crystal & space group & theory & remark & result \\
\hline
ditantalum silicide (112) & I4/mcm & r2SCAN & - & work function 4.08 eV \\
TlMgY & F-43m & HSE06 & - & calculated band gap 0.54 eV \\
AgTcCl6 & P-1 & r2SCAN+rVV10 & - & energy of formation -0.86 eV per atom \\
Ca2Y2S5 & Cmcm & r2SCAN+rVV10 & the crystal is unstable & energy to give off solid S 2.27 eV per S atom \\